According to PET-OMAD-S (machine-learned potential), PbSi4Ge5 [I-4m2] (+2% biaxial strain in the (001) plane) has an energy relative to the unstrained cell of 5.283 meV/atom and a mean in-plane stress, positive in tension of 1.792 GPa. According to GFN1-xTB (tight binding), cubic nickel silicide (NiSi2) [#225] (-4.5% uniaxial deformation along [001]) has an energy relative to the unstrained cell of 1.620 meV/atom and a uniaxial stress, positive in tension of -0.616 GPa. According to SevenNet-0 (machine-learned potential), an isolated sheet of ordered In0.75Ga0.25S (+1% in-plane biaxial strain) has an energy relative to the unstrained cell of 1.568 meV/atom and a mean in-plane stress, positive in tension of 0.762 N/m. According to MACE-MPA-0 (machine-learned potential), cubic Zr3Ag intermetallic [#221] (-1.5% biaxial (001) strain at constant perpendicular cell length) has an energy relative to the unstrained cell of 6.542 meV/atom and a mean in-plane stress, positive in tension of -3.416 GPa. According to GFN1-xTB (tight binding), orthorhombic ordered W0.25Mo0.75S2 [#44] (-2.25% biaxial (010) strain at constant perpendicular cell length) (remark: doubtful: it relaxed to a cell whose proportions differ from the given one's by over 8%) has an energy relative to the unstrained cell of 11.80 meV/atom and a mean in-plane stress, positive in tension of -5.001 GPa. At the CHGNet 0.3.0 (machine-learned potential) level, orthorhombic Mn2SeSO8 [#38] (under biaxial strain of +1% in the (001) plane) shows an energy relative to the unstrained cell of 0.692 meV/atom and a mean in-plane stress, positive in tension of 0.827 GPa. According to DFT (LDA), cubic yttrium rhodium carbide (YRh3C) [#221] (+1.5% uniaxial deformation along [111]) has an energy relative to the unstrained cell of 2.288 meV/atom and a uniaxial stress, positive in tension of 3.568 GPa. According to PET-OMat-S (machine-learned potential), orthorhombic yttrium aluminum silicide (Y2AlSi2) [#71] (+1.5% biaxial (001) strain at constant perpendicular cell length) has an energy relative to the unstrained cell of 5.460 meV/atom and a mean in-plane stress, positive in tension of 2.784 GPa. At the SevenNet-0 (machine-learned potential) level, Mg3ZnO4 [Pm-3m] (+0.75% shear strain between [001] and [110]) shows an energy relative to the unstrained cell of 0.164 meV/atom and a shear stress of 0.717 GPa. At the PET-OMAD-S (machine-learned potential) level, Ti3CN2 [P-3m1] (+1.5% biaxial strain in the (11-20) plane) shows an energy relative to the unstrained cell of 7.058 meV/atom and a mean in-plane stress, positive in tension of 7.696 GPa. According to PET-OMAD-S (machine-learned potential), rhombohedral GeSi5C5Sn [#146] (under biaxial strain of -1% in the (0001) plane) has an energy relative to the unstrained cell of 3.337 meV/atom and a mean in-plane stress, positive in tension of -4.482 GPa. According to DFT (LDA), cubic CsPbF3 (under biaxial strain of -1.5% in the (001) plane) has an energy relative to the unstrained cell of 4.240 meV/atom and a mean in-plane stress, positive in tension of -2.212 GPa. At the SevenNet-0 (machine-learned potential) level, orthorhombic YRe2SiC [#63] (under biaxial strain of +1% in the (001) plane) shows an energy relative to the unstrained cell of 1.930 meV/atom and a mean in-plane stress, positive in tension of 1.947 GPa. At the MACE-MPA-0 (machine-learned potential) level, tetragonal GeSc2Se2Te2 [#119] (under biaxial strain of +1.5% in the (001) plane) shows an energy relative to the unstrained cell of 4.846 meV/atom and a mean in-plane stress, positive in tension of 1.872 GPa. According to DFT-r2SCAN, a sheet of MoTe2 (+1.6% uniaxial strain in its plane, at right angles to a shortest lattice vector, other dimensions held) has an energy relative to the unstrained cell of 2.182 meV/atom and a uniaxial stress, positive in tension of 1.332 N/m. According to PBE+D3(BJ), Mn5SbO12 [C2/m] (+2.4% biaxial strain in the (001) plane) (remark: doubtful) has an energy relative to the unstrained cell of 14.17 meV/atom. According to DFT-r2SCAN, trigonal Ge2Si [#156] (-2% uniaxial deformation along [11-20]) has an energy relative to the unstrained cell of 4.650 meV/atom and a uniaxial stress, positive in tension of -3.304 GPa. According to DFT-PBEsol, orthorhombic CuInAsCl [#24] (+3.6% biaxial (001) strain at constant perpendicular cell length) has an energy relative to the unstrained cell of 17.33 meV/atom and a mean in-plane stress, positive in tension of 3.230 GPa. At the PET-OMAD-S (machine-learned potential) level, monoclinic Hf2N2O [#8] (shear strain of +6.75% between the [010] and [100] directions) shows an energy relative to the unstrained cell of 23.19 meV/atom and a shear stress of 9.417 GPa. According to SevenNet-0 (machine-learned potential), ZrSiO4 [P63mc] (+1% biaxial strain in the (0001) plane) has an energy relative to the unstrained cell of 1.708 meV/atom and a mean in-plane stress, positive in tension of 1.152 GPa. According to SevenNet-l3i5 (machine-learned potential), monoclinic PtNi3GeSi3 [#6] ([001] axis strained by +3%, remaining dimensions unchanged) has an energy relative to the unstrained cell of 6.579 meV/atom and a uniaxial stress, positive in tension of 5.186 GPa. According to DFT (LDA), hexagonal BN [#187] (under biaxial strain of -3% in the (0001) plane) has an energy relative to the unstrained cell of 61.13 meV/atom and a mean in-plane stress, positive in tension of -40.21 GPa. According to SevenNet-0+D3(BJ) (machine-learned potential), MgCdGa4O8 [F-43m] (+2% biaxial strain in the (001) plane, other dimensions held) has an energy relative to the unstrained cell of 9.429 meV/atom and a mean in-plane stress, positive in tension of 6.422 GPa. At the MACE-MPA-0 (machine-learned potential) level, CdHgZn2S4 [P3m1] (-2% biaxial strain in the (0001) plane) shows an energy relative to the unstrained cell of 6.031 meV/atom and a mean in-plane stress, positive in tension of -2.125 GPa.